[mBJ] ordered Si₀.₂₅Ge₀.₇₅O₂ (C2): calculated band gap = 6.24 eV
[GGA-PBEsol] tetragonal rutile VO₂, neutral v(V), calculated in a cell of 24 atoms: mean outward shift of the defect site's first shell of neighbours = 0.117 Å, largest shift of a host atom = 0.294 Å
[GGA-PBEsol] D023 ZrAl₃, (100) face, film 10.0 angstroms in thickness (remark: doubtful: it includes the strain energy of another functional's geometry): surface energy = 1.87 J/m²
[PBE+D3] Li₂ZnSi₃ (Cm), neutral Li(Si) (next to 3 Li and 4 Si), vs. pure elements, 24 atoms/cell (remark: doubtful: it includes the strain energy of another functional's geometry): formation energy = 0.24 eV
[r²SCAN] LuBi2O4Cl (P4/mmm), neutral Bi-on-Lu antisite, 32-atom cell, from the pure elements (remark: doubtful: it includes the strain energy of another functional's geometry): formation energy = 7.14 eV
[GGA-PBEsol] TiAl₃ (C2/m): density of states within about 0.4 eV of the Fermi level = 0.589 states/eV per atom
[GGA-PBEsol] Li₂Pd₃Pt₉Cd₂ (Fmm2): formation energy = -0.27 eV per atom
[RPBE] TiNiSi₂ (Pmm2): density of states within about 0.4 eV of the Fermi level = 0.527 states/eV per atom
[PBE+D3(BJ)] La₂O₂Se (P-3m1), (11-20) face, film 8.1 angstroms in thickness: calculated smallest direct gap = 2.331 eV
[GGA-PBE] GeSi7 (Cmm2), (010) surface, 9.5 Å film, hydrogen-capped: electron affinity = 3.85 eV
[PBE+D3(BJ)] rutile-type SiO₂, (001) face, film 5.3 angstroms in thickness: electron affinity = 3.60 eV; vs lab value: SiO2 (amorphous): electron affinity 0.9 eV (300 K, approximate)
[GGA-PBE] Tl₂ZnICl₃ (P2₁): formation energy = -1.04 eV per atom
[r2SCAN+rVV10] SnGeSb₂Te₅ (Cm), (010) face, film 6.1 angstroms in thickness: electron affinity = 3.74 eV
[PBE+D3(BJ)] ZrSSe (P-3m1) (remark: doubtful): density of states within about 0.2 eV of the Fermi level = 0.236 states/eV per atom
[RPBE] ordered W₀.₅Mo₀.₅Te₂ (Cm), 2D sheet, layer count 1: calculated smallest direct gap = 1.109 eV
[GGA-PBEsol] rhombohedral BiFeO₃ (R3c): calculated widest gap near the Fermi level = 0.826 eV, calculated gap between filled and empty levels = 0.826 eV